Simulation summary

Task: estimate the r2SCAN result for the (11-21) face of Cr2N (chromium nitride) [P-31m] (3 Cr termination above 2 N and, on the other side, N termination above 3 Cr).
Answer: mean specific surface energy 1.75 J/m² and average isotropic surface stress (positive = tensile) 0.2 N/m

Task: estimate the r2SCAN result for the (001) face of Fe-Ir compound Fe5Ir [Cmmm] (Fe2Ir termination above 3 Fe and, on the other side, 3 Fe termination above Fe2Ir).
Answer: mean specific surface energy 2.55 J/m² and average isotropic surface stress (positive = tensile) 2.1 N/m

Task: estimate the r2SCAN result for the (001) face of La2RuRh3P4 (lanthanum ruthenium rhodium phosphide) [P-4m2] (a half layer of La termination above Rh and, on the other side, a half layer of La termination above P).
Answer: mean specific surface energy 1.54 J/m² and average isotropic surface stress (positive = tensile) 1.2 N/m

Q: What does r2SCAN give for the (001) face of URh2Ge2 (uranium rhodium germanide) [I4/mmm] (U termination above Ge and, on the other side, Ge termination above 2 Rh)?
A: The mean specific surface energy is 1.36 J/m² and the average isotropic surface stress (positive = tensile) is 0.3 N/m.

Q: What does r2SCAN give for Mn6Ge2B(0001) [P-62m] (Mn3B termination above Mn3Ge2 and, on the other side, Mn3Ge2 termination above Mn3B)?
A: The mean specific surface energy is 1.76 J/m² and the average isotropic surface stress (positive = tensile) is 1.5 N/m.

Q: What does r2SCAN give for Pr3SbO7(201) [Cmcm] (O (out of PrO2) termination above O (out of PrO2), PrSbO (out of PrSbO2) and PrO2 and, on the other side, O (out of PrSbO2) termination above PrO (out of PrO2), O, PrO (out of PrO2) and PrSbO2)?
A: The mean specific surface energy is 1.37 J/m², the position of filled surface states above the valence band edge is 0.77 eV, the surface LUMO depth below the bulk conduction band minimum is 0.14 eV and the average isotropic surface stress (positive = tensile) is 0.2 N/m.

Task: estimate the r2SCAN result for MoSb2S(100) [C2/m] (a half layer of Sb termination above Sb, S and Sb and, on the other side, a half layer of Sb termination above S, Sb, Mo, Mo, Sb, S, Sb, Sb, S and Sb).
Answer: mean specific surface energy 0.43 J/m² and average isotropic surface stress (positive = tensile) 0.7 N/m

Q: What does r2SCAN give for CdCu2SiTeS3(111) [Cm] (S termination above Si and, on the other side, Cu termination above S)?
A: The mean specific surface energy is 0.40 J/m² and the average isotropic surface stress (positive = tensile) is 0.1 N/m.

Task: estimate the r2SCAN result for the (110) face of Ce3AlC (cerium aluminum carbide) [Pm-3m] (CeAlC termination above 2 Ce and, on the other side, 2 Ce termination above CeAlC).
Answer: mean specific surface energy 1.19 J/m² and average isotropic surface stress (positive = tensile) 1.2 N/m

Q: What does r2SCAN give for the (001) face of Hf3Si (hafnium silicide) [I4/mmm] (HfSi termination above 2 Hf and, on the other side, 2 Hf termination above HfSi)?
A: The mean specific surface energy is 1.66 J/m² and the average isotropic surface stress (positive = tensile) is 2.2 N/m.

Task: estimate the r2SCAN result for the (11-20) surface of MnFeSi [P-62m] (ending in Fe over 2 Mn and, on the other side, ending in 2 Fe over 3 Si).
Answer: mean specific surface energy 2.25 J/m² and average isotropic surface stress (positive = tensile) 0.8 N/m

Task: estimate the r²SCAN+rVV10 result for the (101) surface of Ag2MnAlSe4 [I-4] (ending in Se over Mn and, on the other side, ending in Ag over Se).
Answer: mean specific surface energy 0.53 J/m² and average isotropic surface stress (positive = tensile) 0.1 N/m

Task: estimate the r2SCAN result for Cu2Bi2O2TeSe(101) [P4mm] (Te termination above O and, on the other side, Se termination above Cu).
Answer: mean specific surface energy 0.52 J/m² and average isotropic surface stress (positive = tensile) -0.2 N/m

Q: What does r2SCAN give for the (100) face of La2RuIr3P4 (lanthanum ruthenium iridium phosphide) [P-4m2] (LaRuIrP2 termination above LaIr2P2 and, on the other side, LaIr2P2 termination above LaRuIrP2)?
A: The mean specific surface energy is 1.28 J/m² and the average isotropic surface stress (positive = tensile) is 2.7 N/m.

Task: estimate the r2SCAN result for the (101) surface of TiRu4Al3 [I4/mmm] (ending in Ru over Ti and, on the other side, ending in Al over Ru, Al, Ru and Al).
Answer: mean specific surface energy 2.91 J/m² and average isotropic surface stress (positive = tensile) 2.5 N/m

Task: estimate the r²SCAN+rVV10 result for HgAg2SiSe3S(110) [Cm] (a half layer of Hg termination above Se).
Answer: mean specific surface energy 0.41 J/m² and average isotropic surface stress (positive = tensile) 0.0 N/m

Task: estimate the r²SCAN+rVV10 result for the (100) surface of In8As7P [F-43m] (ending in half a plane of In over As3P and, on the other side, ending in half a plane of In over 4 As).
Answer: mean specific surface energy 0.89 J/m² and average isotropic surface stress (positive = tensile) 0.3 N/m

Q: What does r2SCAN give for 33R-SiC(01-12) (Si termination above C (out of SiC) and Si and, on the other side, C termination above Si, C, Si (out of SiC) and C)?
A: The mean specific surface energy is 3.65 J/m² and the average isotropic surface stress (positive = tensile) is -0.6 N/m.
Measurements on SiC (phase not stated) find a mean surface energy of 2.8 J/m² (ceramic).

Task: estimate the r2SCAN result for SnHgCu2TeS3(001) [Cm] (a half layer of Cu termination above 2 S and, on the other side, a half layer of Cu termination above Te).
Answer: mean specific surface energy 0.29 J/m² and average isotropic surface stress (positive = tensile) -0.1 N/m

Task: estimate the r2SCAN result for the (001) face of Ca2Fe7O11 (calcium iron oxide) [C2/m] (O termination above Fe and, on the other side, CaO termination above O and Fe).
Answer: mean specific surface energy 1.27 J/m² and average isotropic surface stress (positive = tensile) -0.5 N/m

Task: estimate the r2SCAN result for the (101) face of LaNiRuSi2 (lanthanum nickel ruthenium silicide) [I-4m2] (Ni termination above Si and, on the other side, La termination above Ru).
Answer: mean specific surface energy 1.72 J/m² and average isotropic surface stress (positive = tensile) 1.4 N/m

Task: estimate the r2SCAN result for the (001) surface of Nd2Zn5Sn [Cmcm] (ending in Zn over Zn and Nd and, on the other side, ending in NdZnSn over Zn).
Answer: mean specific surface energy 1.24 J/m² and average isotropic surface stress (positive = tensile) 0.9 N/m

Task: estimate the r2SCAN result for the (001) face of Sr8Cu3In4N5 (strontium copper indium nitride) [Immm] (a half layer of Sr termination above In and, on the other side, a half layer of Sr termination above CuN2).
Answer: mean specific surface energy 0.86 J/m² and average isotropic surface stress (positive = tensile) 0.4 N/m

Q: What does r2SCAN give for Dy4B4O11F2(100) [C2/c] (O termination above Dy and, on the other side, O termination above B2O)?
A: The mean specific surface energy is 1.20 J/m², the position of filled surface states above the valence band edge is 0.65 eV, the surface LUMO depth below the bulk conduction band minimum is 0.99 eV and the average isotropic surface stress (positive = tensile) is 0.5 N/m.

Task: estimate the r2SCAN result for the (001) surface of Cu2ZnGeTe2S2 [Fmm2] (ending in 2 Cu over 2 S and, on the other side, ending in 2 Te over Ge).
Answer: mean specific surface energy 0.45 J/m² and average isotropic surface stress (positive = tensile) 0.5 N/m

Task: estimate the r2SCAN result for the (0001) face of Mo-Al compound MoAl5 [P321] (MoAl2 termination above 3 Al and Al and, on the other side, 3 Al termination above MoAl2, 3 Al, MoAl2, 3 Al, MoAl2, 3 Al, MoAl2, 3 Al, MoAl2, 3 Al and Al).
Answer: mean specific surface energy 1.60 J/m² and average isotropic surface stress (positive = tensile) 3.4 N/m

Q: What does r2SCAN give for the (310) surface of Na3SbO3 [I-43m] (ending in Na (out of NaO) over O (out of NaO), Sb, Na (out of NaSb), half a plane of Na2O2, O, Na (out of NaO), Na (out of NaO), O (out of NaO), O (out of NaO) and O and, on the other side, ending in Na (out of NaO) over Na (out of NaO), O (out of NaO), O (out of NaO), half a plane of Na2O2, Sb (out of NaSb), Na (out of NaO), O (out of NaO) and Sb)?
A: The mean specific surface energy is 0.39 J/m², the surface LUMO depth below the bulk conduction band minimum is 0.39 eV and the average isotropic surface stress (positive = tensile) is 0.2 N/m.

Task: estimate the r2SCAN result for the (20-1) face of Sc-Cu-Zn compound Sc2Cu2Zn3 [C2/m] (a half layer of Sc termination above Sc and, on the other side, a half layer of Sc termination above Zn).
Answer: mean specific surface energy 1.53 J/m² and average isotropic surface stress (positive = tensile) 1.1 N/m

Task: estimate the r2SCAN result for the (001) face of SrCu4S3 (strontium copper sulfide) [Cmcm] (Cu termination above S and, on the other side, SrS termination above Cu).
Answer: mean specific surface energy 0.57 J/m² and average isotropic surface stress (positive = tensile) -0.6 N/m

Task: estimate the r2SCAN result for the (100) surface of BaSrHfSnO6 [F-43m] (ending in HfSnO4 over BaSrO2 and, on the other side, ending in BaSrO2 over HfSnO4).
Answer: mean specific surface energy 1.23 J/m², position of filled surface states above the valence band edge 0.40 eV, surface LUMO depth below the bulk conduction band minimum 1.78 eV and average isotropic surface stress (positive = tensile) 2.2 N/m

Q: What does r2SCAN give for the (110) face of Sr-Pt-In compound Sr2Pt2In [C2/c] (Pt termination above Sr and, on the other side, 2 Sr termination above Pt)?
A: The mean specific surface energy is 0.92 J/m² and the average isotropic surface stress (positive = tensile) is 0.4 N/m.

Task: estimate the r2SCAN result for ZnMgSeS(10-14) [R3m] (Zn termination above SeS and, on the other side, Mg termination above SeS).
Answer: mean specific surface energy 0.70 J/m², position of filled surface states above the valence band edge 0.34 eV and average isotropic surface stress (positive = tensile) 0.4 N/m